Computed values

At the transition-state theory on rev-vdW-DF2//r2SCAN+rVV10 level, bis(cyclopentadienyl)dimethylhafnium adsorbed on a full inhibitor layer of 3-hexyne (bound by hexyne → C6H9* + ½ H2; 3.2 per nm²) on bare Ru(0001) surface (at a gas pressure of 10 Pa, in a 1.57 nm² simulation cell) (remark: not checked against measurements; with estimated vibrations) shows a log10(equilibrium coverage) of the molecularly adsorbed species at 250 °C, as a fraction of sites and with reactions neglected of -9.2.
At the transition-state theory on optB88-vdW//r2SCAN+rVV10 level, MoCl5 adsorbed on a full inhibitor layer of butanethiol (bound by BuSH → C4H9S* + ½ H2; 5.6 per nm²), less one molecule per cell, on bare Cu(110) surface (at a gas pressure of 10 Pa, in a 1.08 nm² simulation cell) (remark: not checked against measurements; it binds more strongly between the inhibitors; the adsorbed precursor is ionized, so this holds only at about one per cell; with estimated vibrations) shows a log10(equilibrium coverage) of the molecularly adsorbed species at 400 °C, as a fraction of sites and with reactions neglected of -3.2.
According to transition-state theory on r2SCAN+rVV10, tris(cyclopentadienyl)lanthanum adsorbed on a full inhibitor layer of (dimethylamino)trimethylsilane (bound by SiMe3(NMe2) + H* → SiC3H9* + C2H7N; 2.5 per nm²), less one molecule per cell, on OH-terminated amorphous HfO2 (6.7 OH nm⁻²) (at a gas pressure of 10 Pa, in a 1.19 nm² simulation cell) (remark: not checked against measurements; one patch of a glass that a learned potential made; with estimated vibrations) has a log10(equilibrium coverage) of the molecularly adsorbed species at 250 °C, as a fraction of sites and with reactions neglected of -3.2.
At the transition-state theory on optB88-vdW//r2SCAN+rVV10 level, tetrakis(dimethylamido)hafnium adsorbed on a full inhibitor layer of aniline (bound by aniline → C6H6N* + H*; 2.7 per nm²) on bare NiSi(010), in the setting Pnma, whose b is the shortest axis (1.13 nm² cell, gas at 10 Pa) (remark: not checked against measurements; the slab has a lower form; with estimated vibrations) shows a log10(equilibrium coverage) of the molecularly adsorbed species at 250 °C, as a fraction of sites and with reactions neglected of -3.4.
According to transition-state theory on rev-vdW-DF2//r2SCAN+rVV10, H2 adsorbed on a full inhibitor layer of 3-hexyne (bound by hexyne → C6H9* + ½ H2; 3.0 per nm²) on bare Pt(111) surface (at a gas pressure of 10 Pa, in a 1.67 nm² simulation cell) (remark: r2SCAN+rVV10 missed its lab check on layers' densities and losses) has a log10(equilibrium coverage) of the molecularly adsorbed species at 250 °C, as a fraction of sites and with reactions neglected of -7.1.
According to transition-state theory on ωB97M-V//r2SCAN+rVV10, TiI4 adsorbed on a full inhibitor layer of (dimethylamino)trimethylsilane (bound by SiMe3(NMe2) + H* → SiC3H9* + C2H7N; 0.7 per nm²) on SiOCH model surface of methylated a-SiO2 (2.8 Si-CH3/nm², 1.4 OH/nm²) (at a gas pressure of 10 Pa, in a 1.45 nm² simulation cell) (remark: not checked against measurements; one patch of a glass that a learned potential made; the slab may have a lower form; with estimated vibrations) has a log10(equilibrium coverage) of the molecularly adsorbed species at 400 °C, as a fraction of sites and with reactions neglected of -9.1.
At the transition-state theory on rev-vdW-DF2//r2SCAN+rVV10 level, HfCl4 adsorbed on a full inhibitor layer of bis(dimethylamino)dimethylsilane (bound by SiMe2(NMe2)2 + H* → SiC4H12N* + C2H7N; 1.4 per nm²), less one molecule per cell, on Cu2O(100) with 5.6 bridging OH per nm² (a model of copper's native oxide) (1.43 nm² cell, gas at 10 Pa) (remark: not checked against measurements; with estimated vibrations) shows a log10(equilibrium coverage) of the molecularly adsorbed species at 250 °C, as a fraction of sites and with reactions neglected of -0.2.
According to transition-state theory on HSE06-D3(BJ)//r2SCAN+rVV10, bis(ethylcyclopentadienyl)ruthenium adsorbed on a full inhibitor layer of pinacolborane (bound by HBpin + H* → BC6H12O2* + H2; 1.7 per nm²) on amorphous Si3N4 surface with 4.3 NH2 nm⁻² and 4.3 NH nm⁻² (at a gas pressure of 10 Pa, in a 1.16 nm² simulation cell) (remark: not checked against measurements; one patch of a glass that a learned potential made; the slab has a lower form; with estimated vibrations) has a log10(equilibrium coverage) of the molecularly adsorbed species at 250 °C, as a fraction of sites and with reactions neglected of -7.7.
At the transition-state theory on r2SCAN+rVV10 level, MoF6 adsorbed on a full inhibitor layer of butanal (bound by butanal → C4H7O* + ½ H2; 5.9 per nm²) on bare Mo(110) (1.54 nm² cell, gas at 10 Pa) (remark: not checked against measurements; each molecule is taken to wait as the bound ion; the adsorbed precursor is ionized, so this holds only at about one per cell; with estimated vibrations) shows a log10(equilibrium coverage) of the molecularly adsorbed species at 400 °C, as a fraction of sites and with reactions neglected of -0.1.
According to transition-state theory on HSE06-D3(BJ)//r2SCAN+rVV10, GeCl4 adsorbed on H-terminated Si0.5Ge0.5(100)-(2×1) (one H per dimer atom) (at a gas pressure of 10 Pa, in a 1.22 nm² simulation cell) (remark: not checked against measurements; one random arrangement of the alloy) has a log10(equilibrium coverage) of the molecularly adsorbed species at 250 °C, as a fraction of sites and with reactions neglected of -7.7.
At the transition-state theory on rev-vdW-DF2//r2SCAN+rVV10 level, H2 adsorbed on a full inhibitor layer of aniline (bound by aniline + OH* → C6H6N* + H2O; 2.7 per nm²) on amorphous MoO3 with an OH density of 4.1 nm⁻², as a model of native Mo oxide (at a gas pressure of 10 Pa, in a 1.46 nm² simulation cell) (remark: r2SCAN+rVV10 missed its lab check on layers' densities and losses; one patch of a glass that a learned potential made) shows a log10(equilibrium coverage) of the molecularly adsorbed species at 250 °C, as a fraction of sites and with reactions neglected of -7.1.
At the transition-state theory on r2SCAN+rVV10 level, MoOF4 adsorbed on a full inhibitor layer of butanethiol (bound by BuSH → C4H9S* + ½ H2; 6.1 per nm²), less one molecule per cell, on bare W(110) surface (at a gas pressure of 10 Pa, in a 1.48 nm² simulation cell) (remark: not checked against measurements; it binds more strongly between the inhibitors; the adsorbed precursor is ionized, so this holds only at about one per cell; the reference layer relaxed to a lower form; with estimated vibrations) shows a log10(equilibrium coverage) of the molecularly adsorbed species at 400 °C, as a fraction of sites and with reactions neglected of -0.1.
According to transition-state theory on r2SCAN+rVV10, bis(ethylcyclopentadienyl)ruthenium adsorbed on a full inhibitor layer of (dimethylamino)trimethylsilane (bound by SiMe3(NMe2) + H* → SiC3H9* + C2H7N; 2.8 per nm²) on hydroxylated (0001) surface of wurtzite ZnO with 5.6 bridging OH groups per nm² (at a gas pressure of 10 Pa, in a 1.44 nm² simulation cell) (remark: not checked against measurements; the polar slab has an unscreened field; with estimated vibrations) has a log10(equilibrium coverage) of the molecularly adsorbed species at 250 °C, as a fraction of sites and with reactions neglected of -10.3.
According to transition-state theory on rev-vdW-DF2//r2SCAN+rVV10, MoO2Br2 adsorbed on disordered RuO2 adlayer on Ru(0001) with surface OH coverage of 3.8 per nm² (model of native RuOx on Ru) (at a gas pressure of 10 Pa, in a 1.57 nm² simulation cell) (remark: not checked against measurements; includes a change of the surface's moments; its electronic state is in doubt; one patch of a glass that a learned potential made; the adsorbed molecule has a nearly broken bond) has a log10(equilibrium coverage) of the molecularly adsorbed species at 250 °C, as a fraction of sites and with reactions neglected of -0.1.
According to transition-state theory on r2SCAN+rVV10, MoCl5 adsorbed on a full inhibitor layer of diethyl sulfide (bound by Et2S → C2H5S* + C2H5*; 2.2 per nm²) on clean TiN (100) facet (at a gas pressure of 10 Pa, in a 1.78 nm² simulation cell) (remark: not checked against measurements; with estimated vibrations) has a log10(equilibrium coverage) of the molecularly adsorbed species at 400 °C, as a fraction of sites and with reactions neglected of 0.0.
At the transition-state theory on ωB97M-V//r2SCAN+rVV10 level, H2 adsorbed on hydroxylated monoclinic ZrO2(-111), with 4.5 bridging OH per nm², carrying the product of O-H* + RuCpEt(CO)2 → O-RuEt(CO)2* + CpH (at a gas pressure of 10 Pa, in a 1.33 nm² simulation cell) (remark: not checked against measurements; the reference surface relaxed to a lower form) shows a log10(equilibrium coverage) of the molecularly adsorbed species at 250 °C, as a fraction of sites and with reactions neglected of -7.3.
At the transition-state theory on rev-vdW-DF2//r2SCAN+rVV10 level, dicarbonyl(methylcyclopentadienyl)(nitrosyl)molybdenum adsorbed on OH-terminated amorphous Ta2O5 (4.7 OH nm⁻²) (at a gas pressure of 10 Pa, in a 1.27 nm² simulation cell) (remark: not checked against measurements; one patch of a glass that a learned potential made; the slab has a lower form) shows a log10(equilibrium coverage) of the molecularly adsorbed species at 250 °C, as a fraction of sites and with reactions neglected of -5.2.
At the transition-state theory on optB88-vdW//r2SCAN+rVV10 level, MoO2Cl2 adsorbed on a full inhibitor layer of acetylacetone (enol) (bound by Hacac + OH* → C5H7O2* + H2O; 2.8 per nm²) on native oxide of Co metal (wurtzite CoO(0001) model, 5.7 bridging OH groups per nm²) (at a gas pressure of 10 Pa, in a 1.40 nm² simulation cell) (remark: not checked against measurements; this method nearly closes the oxide's gap; with estimated vibrations) shows a log10(equilibrium coverage) of the molecularly adsorbed species at 400 °C, as a fraction of sites and with reactions neglected of 0.0.
At the transition-state theory on optB88-vdW//r2SCAN+rVV10 level, bis(ethylcyclopentadienyl)ruthenium adsorbed on a full inhibitor layer of butanethiol (bound by BuSH + NH2* → C4H9S* + NH3; 3.4 per nm²), less one molecule per cell, on (2×1)-reconstructed Si(100) with each dimer capped by one NH2 and one H (NH2 groups all on the same side of the row) (at a gas pressure of 10 Pa, in a 1.18 nm² simulation cell) (remark: not checked against measurements; crowded by its periodic images; with estimated vibrations) shows a log10(equilibrium coverage) of the molecularly adsorbed species at 250 °C, as a fraction of sites and with reactions neglected of -1.3.
At the transition-state theory on optB88-vdW//r2SCAN+rVV10 level, MoO2Cl2 adsorbed on a full inhibitor layer of butanethiol (bound by BuSH → C4H9S* + ½ H2; 6.5 per nm²), less one molecule per cell, on bare NiAl(110) (0.92 nm² cell, gas at 10 Pa) (remark: not checked against measurements; it binds more strongly between the inhibitors; the adsorbed precursor is ionized, so this holds only at about one per cell; the reference layer relaxed to a lower form; with estimated vibrations) shows a log10(equilibrium coverage) of the molecularly adsorbed species at 400 °C, as a fraction of sites and with reactions neglected of -6.0.
According to transition-state theory on rev-vdW-DF2//r2SCAN+rVV10, MoCl5 adsorbed on amorphous Si2N2O substrate exposing 1.7 NH2, 3.4 OH and 3.4 NH sites per square nanometer (at a gas pressure of 10 Pa, in a 1.18 nm² simulation cell) (remark: not checked against measurements; includes a surface proton's move; one patch of a glass that a learned potential made; the slab has a lower form) has a log10(equilibrium coverage) of the molecularly adsorbed species at 250 °C, as a fraction of sites and with reactions neglected of -3.3.
According to transition-state theory on rev-vdW-DF2//r2SCAN+rVV10, Si2H6 adsorbed on Ge(100)-(2×1):H with one H per dimer atom (at a gas pressure of 10 Pa, in a 1.28 nm² simulation cell) (remark: not checked against measurements) has a log10(equilibrium coverage) of the molecularly adsorbed species at 250 °C, as a fraction of sites and with reactions neglected of -8.8.
According to transition-state theory on rev-vdW-DF2//r2SCAN+rVV10, MoO2Cl2 adsorbed on a full inhibitor layer of (dimethylamino)dimethyl(3,3,3-trifluoropropyl)silane (bound by SiMe2(C2H4CF3)(NMe2) + H* → SiC5H10F3* + C2H7N; 1.8 per nm²), less one molecule per cell, on OH-terminated amorphous Al2O3 (7.2 OH nm⁻²) (at a gas pressure of 10 Pa, in a 1.11 nm² simulation cell) (remark: not checked against measurements; one patch of a glass that a learned potential made; the slab has a lower form; with estimated vibrations) has a log10(equilibrium coverage) of the molecularly adsorbed species at 400 °C, as a fraction of sites and with reactions neglected of -3.7.
According to transition-state theory on rev-vdW-DF2//r2SCAN+rVV10, tricarbonyl(trimethylenemethane)ruthenium adsorbed on a full inhibitor layer of 3-hexyne (bound by hexyne + H* → C6H11*; 2.7 per nm²), less one molecule per cell, on OH-terminated a-WO3 (4.1 OH/nm²) as a model for tungsten native oxide (at a gas pressure of 10 Pa, in a 1.46 nm² simulation cell) (remark: not checked against measurements; one patch of a glass that a learned potential made; with estimated vibrations) has a log10(equilibrium coverage) of the molecularly adsorbed species at 250 °C, as a fraction of sites and with reactions neglected of -8.8.